According to PBE+D3, BaSrF2Cl2 [Imma] has a mean atomic volume of 22.0 Å^3/atom.
At the PBEsol level, a neutral In antisite on the Sc site (In_Sc) (site 2 of 2) in YSc2InN4 [P2/m] (32-atom supercell) shows a computed max. energy gap near EF of 0.882 eV and a computed E_LUMO − E_HOMO of 0.882 eV.